Calculated properties

Crystal, System, Functional, Remark, Central atom–ligand distance d(As–Br) [Å], Angle between two As–Br bonds [°]
gaseous AsBr2⁻, "singlet, anion of: arsenic dibromide", ωB97X-D3(BJ), a ground state's spin is unsure, 2.411, 98
gaseous AsBr3⁺, "doublet, cation of: arsenic tribromide", ωB97X-D3(BJ), -, 2.231, 110